Calculated properties

Y2CuAl [Fm-3m]; PET-OMat-S (machine-learned potential); E_form -0.31 eV/atom
CaY2SnO [P4/mmm]; PBEsol; E_form -1.58 eV/atom
LaCu2GeSi [I4mm]; HSE06 (remark: doubtful: it includes the strain energy of another functional's geometry); E_form -0.63 eV/atom
MgLaPtAu [R3m]; revTPSS; E_form -0.77 eV/atom
Be2PbZnTe4 [P3m1]; SevenNet-0 (machine-learned potential); E_form -0.34 eV/atom
InAlTe3 [Cmc2_1]; BEEF-vdW; E_form -0.34 eV/atom
Sn3S4Se2 [P3m1]; SOGGA11 (remark: doubtful: it includes the strain energy of another functional's geometry); E_form -0.36 eV/atom
ZrWS2Te2 [P3m1]; r2SCAN+rVV10; E_form -0.81 eV/atom
Mg2NiPd [Fm-3m]; vdW-DF2; E_form -0.54 eV/atom
Heusler MgNi2In; HSE06 (remark: doubtful: it includes the strain energy of another functional's geometry); E_form -0.25 eV/atom
NbVFe [Imma]; r2SCAN (remark: doubtful: a missing or small moment may come from starting with too little spin, or none); E_form 0.00 eV/atom
SrMo2Si2C [P4/mmm]; SOGGA11; E_form -0.33 eV/atom